First-principles data

Within r²SCAN, SnCuNb2 (P4/mmm) is found to have an average Bader charge of Nb of 0.56 e, an average Bader charge of Cu of -0.57 e and an average Bader charge of Sn of -0.54 e. RhPt3Te8 (C2/m) was studied in r2SCAN+rVV10, where its average Bader charge of Pt equals -0.45 e, its average Bader charge of Rh equals -0.20 e and its average Bader charge of Te equals 0.19 e.